{"compound": "O replacing N in the TiN(001) / a-ZrO2 / TiN(001) stack", "system": "electrode site coordinated to 6 Ti, 4.2 Å in from interface 1, density per area 8.6×10¹³ cm⁻²", "method": "DFT-r2SCAN", "remark": "one site in one model", "nearest-neighbour distance of the O atom (O–Ti) [Å]": 2.16, "net Bader charge of the O atom [e]": -1.47}